First-principles data

[HSE06] corundum (Al₂O₃), Ir dopant on an Al site (Ir_Al), neutral charge state: smallest eigenvalue of the on-site force-constant matrix of Ir = 45.7 eV/Å², intermediate principal on-site spring constant k_mid of iridium = 48.9 eV/Å², largest eigenvalue of the on-site force-constant matrix of Ir = 48.9 eV/Å²